Computed values

## Al4ZnAg2Pd (Amm2, No. 38), (010)-plane biaxial strain: +1.6%, cell clamped out of plane
WC results
remark: doubtful
total energy per atom referenced to zero strain: 6.326 meV atom⁻¹

## GaInO2, 2D sheet
HSE06@PBE results
calculated E_g (direct): 2.457 eV

## SnTiS2Se2, sheet, on the lattice of SnGeS2Se2
PBEsol results
remark: doubtful
work function: 5.8 eV

## HfSnSi2O8 (I-4m2)
HSE06@PBE results
calculated E_gap: 4.8 eV

## IrPdGe (P4/nmm, No. 129)
PBE results
D_calc: 12.79 g/cm³
mean nearest-neighbour distance: 2.444 angstrom
a-axis length: 3.902 angstrom
unit-cell edge length c: 6.334 angstrom
average Ir-site bond length (12 nearest neighbors): 2.772 angstrom

## ThOs2Si2 (I4/mmm), +3% uniaxial strain along [001]
PBEsol results
lowest ω_opt(Γ) (< 0 if imaginary): 96.48 cm-1

## Pd6GeSi2 (P-62m, No. 189)
MACE-MPA-0 (machine-learned potential) results
shear modulus (VRH average): 42.68 GPa
Young's modulus E in the Hill approximation: 118.0 GPa
stiffness matrix element C11: 222.1 GPa
stiffness matrix element C12: 154.7 GPa
stiffness matrix element C13: 151.6 GPa
stiffness matrix element C33: 167.7 GPa

## AlB2-type HoB2, (0001)-plane biaxial strain: +2%, cell clamped out of plane
PBE+U results
remark: doubtful
density of states within about 0.2 eV of the Fermi energy: 0.313 states/eV per atom
spin polarization P close to the Fermi level: -0.82 %